First-principles data

Q: What does r²SCAN give for TiNbGe2Si2 (No. 5)?
A: The calculated band gap is 0.00 eV.

Task: estimate the HSE result for HfWPtS6 (No. 156).
Answer: calculated band gap 0.00 eV

Q: What does LDA give for K2BiF6 (P-3m1)?
A: The calculated band gap is 0.00 eV.

Q: What does HSE give for La2Se3S (Imm2)?
A: The calculated band gap is 2.01 eV.

Q: What does HSE give for AlInGaBSb2As2 (No. 6)?
A: The calculated band gap is 0.21 eV.

Q: What does r²SCAN give for Ba2TeH2 (No. 139)?
A: The calculated band gap is 2.03 eV.

Task: estimate the vdW-DF3-opt2 result for In2Al5P3As4 (No. 160) (at the lattice parameters of In2Ga5P3As4).
Answer: calculated band gap 1.30 eV

Q: What does HSE06+D3(BJ) give for Hf3S3SeTe2 (No. 157) (+2.25% [11-20]/[0001] shear strain)?
A: The calculated band gap is 0.49 eV.

Q: What does HSE give for NiZnAl (Imma)?
A: The calculated band gap is 0.00 eV.

Task: estimate the GLLB-SC result for TeSe2 (No. 92).
Answer: calculated band gap 1.18 eV

Task: estimate the HSE06+D3(BJ) result for HfPtSSe3 (No. 156) (at p = 6 GPa).
Answer: calculated band gap 0.00 eV

Task: estimate the TM result for Hf2MoCu (No. 123).
Answer: calculated band gap 0.00 eV

Q: What does HSE give for AlInGaBSbAs3 (No. 6)?
A: The calculated band gap is 0.81 eV.

Task: estimate the BLYP+U result for CaY2InS (P4/mmm) (on the lattice of CaLa2InS).
Answer: calculated band gap 0.00 eV

Q: What does HSEsol give for NiCu2 (No. 139) (at the lattice parameters of NiAu2)?
A: The calculated band gap is 0.00 eV.

Task: estimate the r²SCAN+rVV10 result for GaSiIO6 (No. 149).
Answer: calculated band gap 1.87 eV

Task: estimate the HSE result for Y2RuSi2 (No. 127).
Answer: calculated band gap 0.00 eV

Q: What does MS1 give for NbNi2 (No. 71) (under biaxial strain of +1.2% in the (001) plane)?
A: The calculated band gap is 0.00 eV.

Q: What does r²SCAN give for Ba2HgO2Br2 (No. 12) (uniaxial strain ε = +2.4% along [001])?
A: The calculated band gap is 3.92 eV.

Q: What does HSE give for CoB (No. 63) (+2.25% [010]/[100] shear strain)?
A: The calculated band gap is 0.00 eV.
In the lab, unstrained CoB (Pnma) shows a band gap of 0 eV (a metal, no gap).

Q: What does HSE give for 2H-ScCuO2 (No. 194) (uniaxial strain ε = -2% along [0001])?
A: The calculated band gap is 3.65 eV.
When unstrained ScCuO2 (phase not stated) is measured, the optical gap is 3.3 eV.

Q: What does LDA give for La5C (No. 166)?
A: The calculated band gap is 0.00 eV.

Q: What does r²SCAN give for TaNbCo6Al4 (I4/mmm)?
A: The calculated band gap is 0.00 eV.

Q: What does r²SCAN give for MgSnO3 (No. 74)?
A: The calculated band gap is 2.13 eV.
Experiment gives MgSnO3 (phase not stated) an optical gap of 3.38 eV (film, direct allowed, spray-deposited from 1:1 Mg:Sn solution, annealed at 500 C, Tauc plot).